Calculated properties

PBE0-D3(BJ) on a saddle from the learned potential OrbMol-v2 gives the bimolecular oxidative-addition reaction between Mo(CH2CHCHCH2)2(g) and HCl(g) producing MoH(CH2CHCHCH2)2Cl(g) (remark: not checked against measurements; DFT didn't confirm this saddle) an electronic energy of the transition state with respect to the separated reactants, triplet pathway of 1.1 kJ mol⁻¹.